When CaPtSc (space group Pnma, No. 62) is calculated with r2SCAN, the first-neighbor distance r(Sc–Pt) is 2.72 Å and the first-neighbor distance r(Ca–Pt) is 3.13 Å.
We ran r²SCAN+rVV10 shifted to the HSE06 gap on Al2Cl8Sn (space group C2/c, No. 15) and found that its photon energy at which the direct absorption coefficient reaches 1 μm⁻¹ is 5.04 eV, its calculated blueshift of the absorption onset from the bandgap is 0.05 eV, its photon energy at which the direct absorption coefficient reaches 10 μm⁻¹ is 5.14 eV, its α_dir(589 nm) is 0.00 per μm and its ideal solar cell efficiency for a 0.5 μm thick absorber with direct absorption only is 0.0 %.
We ran HSE06 on Ce2LiO6Ti (space group P21/c, No. 14) and found that its calculated bandgap is 0.34 eV.
We ran r2SCAN on Ba2In4IrNi (space group Amm2, No. 38) and found that its reflectivity (450 nm) is 48 %, its reflectivity (550 nm) is 45 %, its reflectivity (633 nm) is 53 % and its reflectivity (650 nm) is 54 %.